We ran r²SCAN's bands fitted to HSE06's (with spin-orbit coupling) on Sr₃LuBi₃ (Pnma) and found that its HSE06+SOC band gap of the bands used is 1.14 eV. We ran HSE06 on Ag₃Cu₃Pa₄Ta₂N₁₂ (P6̄2m) and found that its formation energy is -0.90 eV/atom. When Rb₄Sr₂₈Sn₁₁Bi₂₈ (P23) is calculated with r²SCAN+rVV10, the formation energy is -0.77 eV/atom. When TbReCo (Cmcm) is calculated with r2SCAN, the crystal density is 12.96 g/cm³, the energy relative to competing phases is 67 meV atom⁻¹ and the electronic density of states at the Fermi level N(E_F) is 0.70 per eV per atom. When TaNbN₂ (Pm) is calculated with r2SCAN, the magnetization M is 0.00 μ_B/atom. We ran r2SCAN on YB₁₂(210) surface (Fm3̄m) and found that its γ_surf is 3.09 J/m². When Ga₂MoO₆ (P4₂/mnm) is calculated with r2SCAN, the crystal density is 5.93 g/cm³ and the energy of cohesion is 5.16 eV/atom. We ran r2SCAN on CaNi₂O₄ (P2/c) and found that its maximum atomic magnetic moment μ_max is 1.60 μ_B, its J_s is 0.00 T and its energy of the lowest non-ferromagnetic order relative to the ferromagnetic state is -4 meV per magnetic atom. When WP (P42mc) is calculated with the Boltzmann equation for a metal (on r²SCAN's electron-phonon coupling, with PBEsol's spin-orbit correction), the electronic mean free path ℓ at T = 300 K from r²SCAN, with any spin–orbit coupling correction included is 8.0 nm, the phonon-limited electrical resistivity at 300 K (r2SCAN, including any spin-orbit correction) is 20.88 μΩ cm, the ρ(300 K) for 8 nm × 8 nm wire is 26.7 μΩ cm, the Drude relaxation time at 300 K (r2SCAN, with any spin-orbit correction) is 12.8 fs, the resistivity anisotropy ρ_max/ρ_min (r2SCAN, with any spin-orbit correction) is 3.98 and the phonon-limited resistivity at 300 K along the most conductive direction (r2SCAN, with any spin-orbit correction) is 15.67 μΩ cm. We ran r2SCAN on Ti₃Sn₁₁O₇ (P2₁) and found that its magnetization M is 0.00 μ_B/atom. When CuHgZnGaTe₄ (I4̄) (temperature: 600, bands: hse06, carriers: holes, doping: 19) is calculated with AMSET without the carriers' screening of phonons (r²SCAN's bands fitted to HSE06's, with spin-orbit coupling), the Seebeck coefficient calculated with AMSET at 600 K and a hole concentration of 10¹⁹ cm⁻³ is 357 μV/K, the AMSET-calculated p-type power factor maximized over carrier concentration at 600 K is 16.3 μW/(cm K²), the AMSET best-axis power factor S²σ at optimal hole doping at 600 K is 16.5 μW/(cm K²), the p-type power factor anisotropy at 600 K (AMSET, best-axis peak over worst-axis value at the same doping) is 1.0 and the maximum p-type thermoelectric figure of merit at 600 K (assumed κ_L) is 0.63. When Sc₅As₄Se (I4/m) is calculated with r²SCAN+rVV10, the average volume per atom is 20.3 Å^3/atom.